First-principles data

According to DFT-PBE, the (100) surface plane of MgZnO2 (Pmn21, orthorhombic) (6.5 Å film) has a CBM depth below vacuum of 3.6 eV.
At the DFT-PBE level, the (0001) surface plane of corundum-type Ga2O3 (4.5 Å film) shows a surface energy of 1.0 J/m2.
At the PET-OMat-S (machine-learned potential) level, TaNbN2 (Pmm2, orthorhombic) shows an incompressibility of 330 GPa.
According to DFT-PBE, Ce substituting for In (site 3 of 3) in In3GaO6 (R3) (16.7% Ce) (remark: doubtful: the moment doesn't fit the electron count, so bands are partly filled on this k-mesh) has a calculated largest gap near EF of 1.431 eV and a calculated energy gap between occupied and unoccupied states of 0.000 eV.
According to MACE-MPA-0 (machine-learned potential), the (010) surface plane of TiIrO4 (Cmmm, orthorhombic) (9.7 Å film) has a surface energy of 0.6 J/m2.
At the DFT-PBE level, NbMoRu6 (P4/mmm, tetragonal) (under +2% of biaxial strain in the (001) plane) shows an a-axis length of 3.944 Å and a cell length c of 7.576 Å.
At the DFT-r2SCAN level, a neutral vacancy on the Cd sublattice (VCd) (site 2 of 2) in Cd2SnGeO6 (R3, rhombohedral) (40-atom cell, from the pure elements) shows a formation energy E_f of 5.8 eV.
According to PBE+D3, Ca4SnPbO8 (P2/m) has a formation enthalpy of -2.3 eV atom⁻¹.
According to DFT-PBEsol, the (001) surface of Pt3Ag2 (C2/m) (4.5 Å film) has a density of states N(E) averaged over approximately EF ± 0.2 eV of 0.929 states/eV per atom.
At the DFT-PBE level, Ti2N (R-3m, rhombohedral) shows a density of states N(E) averaged over approximately EF ± 0.2 eV of 0.794 states/eV per atom and a mean carrier speed at the Fermi energy of 3.066 10⁵ m/s.
According to r²SCAN+D3(BJ)-ATM, an O-on-Cl substitution (OCl) (site 2 of 4) in SbI3Cl8 (P-1, triclinic) (1 in 24) (remark: doubtful: it includes the strain energy of another functional's geometry) has a ΔE_sub of 1.1 eV.
According to DFT-PBE, the (001) surface of beta-Sn (I41/amd) (12.9 Å film) has a work function Φ of 4.2 eV. In the lab, Sn (white tin, I41/amd) shows a work function of 4.4 eV.
At the DFT-r2SCAN level, the (11-20) surface plane of InAl2Sb3 (P3m1, trigonal) (4.4 Å film) shows a surface energy of 0.5 J/m2.
According to r²SCAN+rVV10, a neutral vacancy on the W sublattice (VW) (next to 3 S and 3 Te) in W2SSeTe2 (P3m1, trigonal) (24-atom cell) has an average outward displacement of the defect's nearest neighbors of 0.003 Å and a maximum displacement of a host atom from its unrelaxed position of 0.345 Å.
According to DFT-PBEsol, the (111) surface plane of Ru (Fm-3m, cubic) (15.2 Å film) has a surface energy of 2.8 J/m2.
According to DFT-PBE, La4CuPtO8 (Cmmm, orthorhombic) has a magnetization M of 0.0 Bohr magnetons per atom.
At the DFT-r2SCAN level, a neutral Ti vacancy in a sheet of TiS2 (48-atom cell, Ti-rich) (remark: doubtful: it includes the strain energy of another functional's geometry) shows a formation energy E_f of 8.2 eV.
According to DFT-PBE, Rb2SnClI5 (I4mm, tetragonal) has a highest Γ-point phonon frequency of the simulation cell of 243.4 cm-1.
At the PET-MAD-S 1.6 (machine-learned potential) level, the (10-10) surface plane of Na2ThF6 (P-62m, hexagonal) (10.4 Å film) shows a surface energy of 0.4 J/m2.
At the SCAN level, a neutral vacancy on the Hf sublattice (VHf) (next to 4 C and 2 N) in Hf4C3N (Pm-3m, cubic) (32-atom cell) shows a density of states N(E) averaged over approximately EF ± 0.4 eV of 0.167 states/eV per atom.
According to DFT-PBEsol, Na2Zn3Te4 (P-43m) (remark: doubtful) has a total (electronic + ionic) dielectric constant of 13.
At the DFT-PBEsol level, AuAlSn2 (P-3m1, trigonal) shows an a-axis length of 4.509 Å, a cell length c of 5.164 Å, a crystal density of 8.425 g/cm3, a mean nearest-neighbour distance of 2.733 Å and a smallest interatomic separation of 2.582 Å.
At the DFT (LDA) level, CaCo2S4 (Fd-3m, cubic) shows a formation enthalpy of -0.9 eV atom⁻¹.
According to r²SCAN+D3(BJ), the (11-20) surface plane of δ′-NbN (P63/mmc, hexagonal) (4.5 Å film) has a calculated bandgap of 0.0 eV. Measurements on bulk NbN (phase not stated) find a band gap of 0 eV (a metal, no gap).